DFT results

Compound	Symmetry	Case	Method	Phonon frequency below which 50% of the heat is carried for a grain size of 100 nm [cm-1]	Phonon frequency below which 90% of the heat is carried for a grain size of 100 nm [cm-1]
YSc5N6	C2/m	at 300 K	r2SCAN	141	346